Simulation summary

AgCdCuS3SeSn (#1), (010) in-plane biaxial strain of +3%, no out-of-plane cell relaxation by r2SCAN meta-GGA → mean nearest-neighbour (NN) spacing 2.453 angstrom, shortest Sn–neighbor distance in the first coordination shell 2.476 angstrom, maximum distance from Sn to its first-shell neighbors 2.584 angstrom
IrPSe (Pmn21), on the lattice of IrPTe by r2SCAN meta-GGA → mean nearest-neighbour (NN) spacing 2.443 angstrom, ⟨d⟩ from the Se site to its 4 NNs 2.585 angstrom
AsLi2Na (#160), at the lattice parameters of NaLi2P by r2SCAN meta-GGA → mean nearest-neighbour (NN) spacing 2.555 angstrom, ⟨d⟩ from the As site to its 10 NNs 2.749 angstrom
rocksalt PbSe (#225), shear strain of +5.4% between the [001] and [110] directions by HSE06 hybrid DFT → mean nearest-neighbour (NN) spacing 3.086 angstrom, shortest Se–neighbor distance in the first coordination shell 3.086 angstrom, maximum distance from Se to its first-shell neighbors 3.087 angstrom
In4S3SeTe2 (#160), at the lattice parameters of Sb4S3SeTe2 by r2SCAN+D3(BJ) → mean nearest-neighbour (NN) spacing 2.735 angstrom, mean first-shell distance at the In site 2.797 angstrom
BCr (#63), shear strain of +1.5% between the [001] and [010] directions by r2SCAN meta-GGA → mean nearest-neighbour (NN) spacing 1.952 angstrom, shortest B–neighbor distance in the first coordination shell 1.762 angstrom, maximum distance from B to its first-shell neighbors 1.778 angstrom
AlIrLi2O4 (#10), (100) in-plane biaxial strain of +2%, no out-of-plane cell relaxation by r2SCAN meta-GGA → mean nearest-neighbour (NN) spacing 2.010 angstrom, shortest O–neighbor distance in the first coordination shell 1.894 angstrom, maximum distance from O to its first-shell neighbors 2.335 angstrom
CsInCl2 (R-3m), on the lattice of CsInBr2 by r2SCAN meta-GGA → mean nearest-neighbour (NN) spacing 3.438 angstrom, ⟨d⟩ from the Cl site to its 6 NNs 3.490 angstrom
In3AlP4 (R3m), on the lattice of In3AlAs4 by HSE06 hybrid DFT → mean nearest-neighbour (NN) spacing 2.563 angstrom, ⟨d⟩ from the P site to its 4 NNs 2.600 angstrom
tetragonal HfO2, shear strain of +1.8% between the [001] and [110] directions by HSE06 hybrid DFT → mean nearest-neighbour (NN) spacing 2.061 angstrom, shortest O–neighbor distance in the first coordination shell 2.061 angstrom, maximum distance from O to its first-shell neighbors 2.066 angstrom
CdS2TeZn2 (#44), at the lattice parameters of MgZn2S2Te by r2SCAN meta-GGA → mean nearest-neighbour (NN) spacing 2.423 angstrom, ⟨d⟩ from the Cd site to its 4 NNs 2.639 angstrom
tetra-auricupride (AuCu), +2% strain along [110], no Poisson relaxation by r2SCAN meta-GGA → mean nearest-neighbour (NN) spacing 2.698 angstrom, shortest Au–neighbor distance in the first coordination shell 2.698 angstrom, maximum distance from Au to its first-shell neighbors 2.865 angstrom